[M06-SX] Ta2Pt [I4/mmm, tetragonal]: calculated band gap = 0.00 eV
[r2SCAN meta-GGA] Rb2Ag2HfS4 [C222]: calculated band gap = 2.30 eV
[DFT (PBEsol)] Ti2FeAuCo2Al2 [P-4m2]: net magnetization = 0.00 μB/atom
[DFT (PBEsol)] NbTaInC [P-3m1]: cell volume per atom = 15.4 Å³ per atom
[r2SCAN meta-GGA] Ga2CS [P-4m2, tetragonal], keeping the Al2CS lattice: mh* (harmonic average over directions) = 0.345 mₑ
[r2SCAN meta-GGA] MgTlO6Br [P-31m]: ρ = 5.884 g/cc, ⟨dNN⟩ = 2.032 Å, cell length a = 5.326 Å, unit-cell edge length c = 9.294 Å
[HSE06+D3] In3Al3Se2Te4 [Cm], +1% biaxial strain in the (001) plane, other dimensions held: calculated minimum direct energy gap = 1.917 eV, strain energy Es = 1.029 meV atom⁻¹, average in-plane stress (tensile positive) = 0.501 GPa
[WC] TaCo2 [Fd-3m, cubic]: average DOS within approximately ±0.2 eV of the Fermi level = 1.407 states/eV per atom, degree of spin polarisation around EF = -15.10 %, maximum local spin moment = 0.291 μ_B
[rSCAN] ordered W0.5Mo0.5Te2, sheet: calculated band gap = 0.00 eV
[HSE06 hybrid DFT] NpCl3 [P63/m, hexagonal]: maximum local spin moment = 3.956 μ_B
[PET-OMAD-S (machine-learned potential)] Nb5WC3N3 [P3m1], -0.75% biaxial strain in the (10-10) plane: strain energy Es = 2.307 meV atom⁻¹, average in-plane stress (tensile positive) = -4.740 GPa
[HSE06+BSE] Fr2NaLiSe2 [P-4m2]: median optical transition energy E_med = 4.946 eV
[PBEsol+DMFT] Tl2LiMnH6 [P-3m1], at 4 GPa: calculated band gap = 0.00 eV
[PET-OMat-S+D3(BJ) (machine-learned potential)] COS [R3m, rhombohedral], at 3 GPa: cell volume per atom = 16.9 Å³ per atom
[r2SCAN meta-GGA] tetragonal CrB, at 5 GPa: cell length a = 2.888 Å, unit-cell edge length c = 15.53 Å, ρ = 6.441 g/cc, ⟨dNN⟩ = 1.950 Å, shortest Cr–neighbor distance in the first coordination shell = 2.135 Å, longest Cr bond length in the first coordination shell = 2.245 Å; vs measured: CrB (MoB type (low-temperature modification), I41/amd) at ambient pressure: a = 2.94, c = 15.72 Å; CrB (tetragonal, I41/amd) at ambient pressure: density = 6.2 g/cm³
[rSCAN] CrGaB2O6 [R-3], +1.5% uniaxial strain along [0001]: net magnetization = 0.30 μB/atom
[r2SCAN meta-GGA] CuAl6 [I4/mmm, tetragonal]: cell volume per atom = 15.1 Å³ per atom
[DFT (PBEsol)] YbAsO4 [I41/amd, tetragonal], uniaxial strain ε = +3% along [001] (remark: 4f levels left out): strain energy Es = 9.037 meV atom⁻¹, uniaxial normal stress (compression negative) = 7.563 GPa
[r2SCAN meta-GGA] YAg7O12 [Im-3, cubic]: cell volume per atom = 11.9 Å³ per atom
[EAM (force field)] Ti2Ni5 [R-3m] (remark: without LO-TO splitting): highest optical phonon frequency at Γ = 300 cm-1
[PET-OMAD-S+D3(BJ) (machine-learned potential)] In7P2As4Sb [R3m, rhombohedral]: second-order elastic constant C44 = 20.81 GPa, isotropic Poisson ratio (VRH) = 0.321, empirically estimated Vickers hardness = 3.577 GPa, aggregate compressional wave velocity VP = 4.013 km/s, S-wave velocity of the polycrystalline material = 2.060 km/s, Debye temperature from elastic wave velocities = 228.0 K
[r2SCAN meta-GGA] Zr4C3O [R-3m, rhombohedral]: ΔHf = -1.54 eV/atom
[SevenNet-0 (machine-learned potential)] Ta7Co [Pm-3, cubic]: aggregate compressional wave velocity VP = 4.126 km/s, S-wave velocity of the polycrystalline material = 1.713 km/s, Debye temperature from elastic wave velocities = 222.0 K
[rev-vdW-DF2] Hf4ZrS9Te [P3m1]: cell length a = 3.643 Å, unit-cell edge length c = 29.70 Å, ρ = 5.942 g/cc, ⟨dNN⟩ = 2.569 Å